*RhH(CO)4 → *Rh(CO)4 + *H on CO*-precovered Rh(111), 6.0 CO* nm⁻², 1.01 nm² cell by rev-vdW-DF2 (remark: this method missed its lab check on clean surfaces' barriers; the layer rearranges into a higher form than its reference, and a lower one may exist; any barrier to entering the layer is left out) -> apparent activation barrier, referenced to the gas-phase reactant -2.99 eV
bond scission CH3CH2I(a) → CH3CHI(a) + H(a) on Mo(110) with an ethylbenzene adlayer of 1.7 molecules/nm², 1.75 nm² cell, PhEt: ethylbenzene by rev-vdW-DF2 (remark: this method missed its lab check on clean surfaces' barriers; the barrier may be far too high, as the path may not begin at the reactant's lowest pose; the layer rearranges into a higher form than its reference, and a lower one may exist; the search may have missed a lower arrangement of the layer; the path may rise further; any barrier to entering the layer is left out; only an estimate, as no saddle converged; further bonds break past the saddle; the top lies below the separated reactants or products) -> apparent activation barrier, referenced to the gas-phase reactant -0.77 eV
bond scission HCOOH(a) → CHOH(a) + O(a) on Ru(10-15) with an ethylbenzene adlayer of 1.8 molecules/nm², 1.69 nm² cell, PhEt: ethylbenzene by optB88-vdW//rev-vdW-DF2 (remark: the same calculation in rev-vdW-DF2 missed its lab check on clean surfaces' barriers; any barrier to entering the layer is left out) -> apparent activation barrier, referenced to the gas-phase reactant -0.53 eV
splitting of surface-bound N2H4 into 2 surface-bound NH2 fragments on iridium(111) with a pre-existing chlorine coverage of 7.8 atoms per nm², 1.03 nm² cell by r2SCAN+rVV10//rev-vdW-DF2 (remark: the same calculation in rev-vdW-DF2 missed its lab check on clean surfaces' barriers; the search may have missed a lower arrangement of the layer; any barrier to entering the layer is left out; the saddle is mainly another motion than the bond's breaking) -> apparent activation barrier, referenced to the gas-phase reactant -1.24 eV